Calculated properties

Within r2SCAN+rVV10, the aluminum bismuth phosphide Al2BiP in I-42d, No. 122 is found to have a modulus of rigidity of 37 GPa and an elastic modulus (E) of 94 GPa. Within r2SCAN, intermetallic Ba3YMg4 in P4/mmm, No. 123 is found to have a modulus of rigidity of 14 GPa and an elastic modulus (E) of 34 GPa.